| Formula | Space group | Case | Functional | Remark | Formation energy per atom [eV atom⁻¹] |
|---|---|---|---|---|---|
| Y₃Sc₂InN₆ | Cm, No. 8 | - | DFT-PBE | doubtful: it includes the strain energy of another functional's geometry | -1.39 |
| Co₂PtNiGe₈ | C2/m, No. 12 | - | DFT (LDA) | doubtful: it includes the strain energy of another functional's geometry | -0.27 |
| Tm₂Pr₃Ni₂Cd₄ | Pbam, No. 55 | - | DFT-PBE | - | -0.36 |
| VTiCN | R3m, No. 160 | - | SCAN | doubtful: it includes the strain energy of another functional's geometry | -1.22 |
| Co₂OS | P-6m2, No. 187 | - | DFT-PBEsol | - | -0.48 |
| Sn2CGe | Cm | - | DFT-PBEsol | - | 0.55 |
| Au2N3I | R-3m | - | SevenNet-l3i5 (machine-learned potential) | doubtful: it relaxed to a cell whose proportions differ from the given one's by over 8% | 1.24 |
| PdNi₃Sn₂Si₂ | Pm, No. 6 | - | DFT-PBEsol | - | -0.44 |
| ordered Sn₀.₅Si₀.₅C | P3m1, No. 156 | P3m1 site ordering, fraction of unlike pairs = 25% | DFT-PBE | - | 0.42 |
| NiSnSb2 | R3m | - | DFT-PBEsol | - | 0.11 |
| Zn4SSe3 | Cc | - | PBE+D3 | - | -0.78 |
| ordered Mg₀.₅Zn₀.₅Cu₃ | P4/mmm, No. 123 | - | PET-OMAD-S (machine-learned potential) | - | -0.06 |